First-principles data

BiCd2Cl in R3m, rhombohedral
functional: PBEsol
formation energy from the elements: -0.2 eV/atom

Fe in Im-3m, cubic
functional: WC
magnetic moment: 2.1 μB per atom
lab value: saturation moment per atom = 2.22 μB (bulk)

4H-ZnS in P63mc, +1.6% biaxial strain in the (0001) plane
functional: PET-OMat-S+D3(BJ) (machine-learned potential)
energy difference ΔE with respect to the unstrained lattice: 4.661 meV atom⁻¹
⟨σ_∥⟩ (tension positive): 2.380 GPa

Ca2VNi3O8 in P2/c
functional: PBE+U
magnetic moment: 0.4 μB per atom

N6Nb5Ta in C2/m, monoclinic
functional: PBE
DOS within ~0.4 eV of E_F: 0.313 states/eV per atom

Cl6Tl2W in Fm-3m, cubic
functional: PET-OMAD-S (machine-learned potential)
bulk modulus K: 20 GPa

In2CO in R3m
functional: rSCAN
DOS within ~0.2 eV of E_F: 0.196 states/eV per atom

C2Mo in P6222, hexagonal
functional: PET-MAD-S 1.6 (machine-learned potential)
remark: without LO-TO splitting
maximum zone-center phonon frequency (no LO-TO splitting): 724 cm^-1

In3Al5 in P2/m
functional: WC
remark: doubtful: the cells may differ in a second way, such as a distortion that only some of them made, so their differences needn't come from the stated change
DOS within ~0.2 eV of E_F: 0.397 states/eV per atom

MgNb2Se6 in P42/mnm
functional: PBEsol
remark: doubtful: it includes the strain energy of another functional's geometry
formation energy from the elements: -0.6 eV/atom

ordered Ga0.5In0.5N in P3m1, trigonal
functional: PBEsol
ρ: 6.576 g/cm³
average nearest-neighbor distance: 1.994 angstrom
unit-cell parameter a: 3.356 angstrom
lattice parameter c: 5.503 angstrom
mean bond length between the In site and its 4 nearest neighbours: 2.121 angstrom

nickeline (NiAs) in P63/mmc
functional: LDA
DOS within ~0.2 eV of E_F: 0.605 states/eV per atom
average band velocity magnitude at E_F: 5.248 10⁵ m/s